{"compound": "CdHgSSe", "space_group": "R3m", "system": "-0.5% [0001] uniaxial strain", "method": "MACE-MPA-0 (machine-learned potential)", "remark": "without LO-TO splitting", "highest zone-center phonon [cm⁻¹]": 239}
{"compound": "TiSi (titanium monosilicide)", "space_group": "Cmmm", "method": "PBE", "volume [Å³ per atom]": 14.7}
{"compound": "HgCdSb", "space_group": "F-43m", "method": "PBEsol", "density of states within about 0.2 eV of the Fermi level [states/eV per atom]": 0.527, "mean Fermi velocity [10⁵ m/s]": 8.737}
{"compound": "KLaTi2O6", "space_group": "P4/mmm", "system": "(001) plane strained biaxially by +2.4%, remaining dimensions unchanged", "method": "PBEsol", "mean distance to the nearest neighbour [Å]": 2.123, "shortest distance from K to its first shell of neighbours [Å]": 2.814, "longest distance from K to its first shell of neighbours [Å]": 2.916}
{"compound": "PbSnCl4", "space_group": "R-3m", "system": "ε_biax = -2.4% in the (11-20) plane", "method": "PBEsol", "computed smallest direct gap [eV]": 3.000}
{"compound": "GeSe", "system": "sheet, +4.8% uniaxial strain along a shortest lattice vector", "method": "HSEsol", "remark": "doubtful: the k-points may have missed a band edge, or a crossing of bands", "computed smallest direct gap [eV]": 1.324}
{"compound": "NaAsF4", "space_group": "R-3m", "system": "at the lattice parameters of NaSbF4", "method": "r²SCAN", "mean distance to the nearest neighbour [Å]": 2.197, "mean distance from the As site to its 8 nearest neighbours [Å]": 2.256}
{"compound": "W4Se7Te", "space_group": "Cm", "system": "+2.4% biaxial strain in the (100) plane", "method": "TASK", "computed band gap [eV]": 0.84}